First-principles data

r2SCAN+U predicts that Mg₅VO₆ (space group #164) has a maximum local magnetic moment of 2.17 μ_B, a net magnetization of 0.00 T and an E(lowest non-FM order) − E(FM) of -287 meV per magnetic atom.

r²SCAN predicts that Sc₄Mg₃Ag₃ (space group #194) (remark: the magnetic order is undecided) has a maximum local magnetic moment of 0.23 μ_B, a net magnetization of 0.08 T, an unsigned degree of spin polarisation at E_F of 9 % and an E(lowest non-FM order) − E(FM) of 2 meV per magnetic atom.

r2SCAN+U gives Cu₅V₂O₁₀ (space group #14) a bulk modulus of 53 GPa.

r²SCAN gives CaFeIn (space group #74) (remark: the magnetic order is undecided) a magnetic moment per atom of 0.87 Bohr magnetons per atom.